crystal, space group, case, theory, result
FeZrBr6, C2/m, -, r2SCAN+rVV10, theoretical gap between filled and empty levels 1.285 eV
In4Al4PAs7, R3m, "neutral In vacancy (site 4 of 4), supercell size: 48 atoms", LDA, theoretical gap between filled and empty levels 0.000 eV
Sn3PtS6Se2, P3m1, "Sb at the Se position (next to 3 Pt), 1 out of 6", optB86b-vdW, theoretical gap between filled and empty levels 0.000 eV
Ba3SrNb2O9, P-3m1, "Re at the Nb position, 25% Re doping", DD-RSH-CAM, theoretical gap between filled and empty levels 2.093 eV; net spin moment of the cell 2 μB
In2Ga2NSb3, C2, -, N12, theoretical gap between filled and empty levels 0.000 eV
Rb2ZnGe, Cmcm, "neutral Zn on the Ge site, supercell size: 32 atoms", r2SCAN+D3(BJ), theoretical gap between filled and empty levels 0.163 eV
SiO2, P1, "Au at the Si position (site 2 of 4), 1 out of 8", DD-RSH-CAM, theoretical gap between filled and empty levels 7.021 eV; net spin moment of the cell 1 μB; largest spin moment on one atom 0.710 μB
NaHgPbSb, F-43m, -, HSE06, theoretical gap between filled and empty levels 0.067 eV
Mo3VSeTe7, P3m1, "Br at the Te position (site 6 of 7), 1 out of 21", rVV10, theoretical gap between filled and empty levels 0.000 eV
Cu2InGaTe4, I-42m, "Ge substituting for Ga, 1 in 4", SOGGA, theoretical gap between filled and empty levels 0.000 eV
stannite Cu2HgGeS4, I-42m, -, PBEsol+D3(BJ), theoretical gap between filled and empty levels 0.029 eV
Mg5NiO6, C2/m, "neutral O vacancy (site 2 of 2), supercell size: 36 atoms", RS-DDH, theoretical gap between filled and empty levels 2.869 eV; net spin moment of the cell 6 μB; largest spin moment on one atom 1.702 μB
Sb4Te3, R-3m, "Ir substituting for Sb (3-fold site), 1 in 16", r2SCAN+rVV10, theoretical gap between filled and empty levels 0.000 eV
PbO, P4/nmm, "Ta at the Pb position, 12.5% Ta doping", r2SCAN+rVV10, theoretical gap between filled and empty levels 0.000 eV
MgVO3, Cmcm, "Sb substituting for Mg, 25% Sb", HSE06, theoretical gap between filled and empty levels 2.901 eV; net spin moment of the cell 5 μB; largest spin moment on one atom 1.509 μB
Ga2AlSb3, Pmm2, "neutral Sb vacancy (site 1 of 4), supercell size: 24 atoms", LDA, theoretical gap between filled and empty levels 0.000 eV
β-As2Te3, -, "Pd at the Te position (3-fold site), 1 out of 21", HSE06, theoretical gap between filled and empty levels 0.154 eV
Bi5Sb7, Cm, -, optB86b-vdW, theoretical gap between filled and empty levels 0.000 eV
RbNaPtAs2, C2/c, "neutral Li interstitial, supercell size: 30 atoms", r2SCAN+D3(BJ), theoretical gap between filled and empty levels 0.000 eV
CdZn4Te5, Cm, "In substituting for Cd, 1 in 5", HSE06, theoretical gap between filled and empty levels 0.000 eV
LuPdAs, P31m, "neutral Pd-on-Lu antisite, 27-atom cell", HSE06, theoretical gap between filled and empty levels 0.000 eV
InGa4NAs4, Cm, "neutral As on the Ga site (site 4 of 4), supercell size: 30 atoms", HSE06, theoretical gap between filled and empty levels 0.000 eV
CuBC4N4, P-43m, "Br at the N position, 1 out of 16", vdW-DF-C09, theoretical gap between filled and empty levels 0.828 eV
In4Ga4Te7I, Imma, far pair, PBEsol, theoretical gap between filled and empty levels 0.000 eV